DFT results

1. monoclinic HfO2 (space group P21/c), Se_O defect, charge -1, spin 1/2, on the O site with 3 Hf at a mean 2.08 Å, about C1 symmetry, nucleus: Hf with 6 O at 2.13 to 2.25 Å and 1 Se at 2.47 Å, with the most spin: DD-PBE0 on HSE06 geometries net spin on the atom (in its Voronoi cell) 0.335 electrons
2. α-quartz SiO2, Mg_Si-V_O complex, net spin 1 μB at charge +1 and 0 μB at charge 0: HSE06 + one-dimensional multiphonon theory (remark: the carrier moves to other atoms on the way, and a lower barrier may exist; such values missed their lab check badly, and real capture can be far faster) direct multiphonon capture cross-section at 300 K (hole capture at charge 0) 2.4e-17 cm², direct multiphonon capture cross-section at 150 K (hole capture at charge 0) 2.4e-17 cm², direct multiphonon capture cross-section at 450 K (hole capture at charge 0) 2.7e-17 cm², direct multiphonon capture coefficient at 300 K (hole capture at charge 0) 1.4e-10 cm³/s, activation energy of the capture cross-section near 300 K (hole capture at charge 0) 0.01 eV